DFT results

La3ZnSn2 (P4/mmm)
functional: PBEsol+SOC
DOS near EF (about ±0.2 eV): 0.948 states/eV per atom